First-principles data

Q: What does DFT (PBEsol) give for MgI2 in I-42d (remark: doubtful)?
A: The unit cell dimension a is 6.389 angstrom.

Task: estimate the HSE06 hybrid DFT result for K2Li3I5 in C2/m.
Answer: minimum first-shell distance around Li 2.734 angstrom and maximum distance from Li to its first-shell neighbors 3.101 angstrom

Q: What does optB86b-vdW give for HfZrAsN in #160?
A: The average DOS within approximately ±0.4 eV of the Fermi level is 0.126 states/eV per atom.

Q: What does HSE06 hybrid DFT give for CsRbTl2Hg2S4 in #3?
A: The calculated band gap is 2.24 eV.

Task: estimate the HISS+SOC result for AgHg2GaS4 in I-42m (+2% biaxial strain in the (001) plane).
Answer: V/N 23.5 Å^3/atom

Task: estimate the SCAN+rVV10 result for CdBeSeTe in #156.
Answer: formation energy -0.50 eV atom⁻¹

Q: What does r2SCAN meta-GGA give for ZrPt7 in #225?
A: The ρ is 19.13 g/cm^3, the mean nearest-neighbor separation is 2.817 angstrom, the unit cell dimension a is 7.968 angstrom and the mean bond length between the Zr site and its 12 nearest neighbours is 2.817 angstrom.

Task: estimate the r2SCAN+D3(BJ)-ATM result for CaMgRh2N2 in P4/mmm.
Answer: average DOS within approximately ±0.4 eV of the Fermi level 0.470 states/eV per atom

Q: What does r2SCAN meta-GGA give for AgCd2AlTe4 in I-42m (at 1.5 GPa)?
A: The unit cell dimension a is 6.401 angstrom, the unit-cell edge length c is 12.46 angstrom, the ρ is 5.660 g/cm^3, the mean nearest-neighbor separation is 2.681 angstrom, the minimum first-shell distance around Te is 2.612 angstrom and the maximum distance from Te to its first-shell neighbors is 2.803 angstrom.

Task: estimate the r2SCAN meta-GGA result for ordered Cd0.5Zn0.5Te in #25 (biaxial ε∥ = -2%, (001) plane).
Answer: V/N 31.3 Å^3/atom

Task: estimate the HSE06 hybrid DFT result for Pb4SnSTe4 in #166 (+2% biaxial strain in (10-10), no Poisson relaxation).
Answer: min. optical phonon freq. at Γ (imag. as negative) -50.84 cm⁻¹

Q: What does HSE06 hybrid DFT give for NaAgAl2S4 in #82?
A: The unit cell dimension a is 5.950 angstrom, the unit-cell edge length c is 9.991 angstrom, the ρ is 2.939 g/cm^3, the mean nearest-neighbor separation is 2.358 angstrom, the minimum first-shell distance around Na is 2.704 angstrom and the maximum distance from Na to its first-shell neighbors is 2.704 angstrom.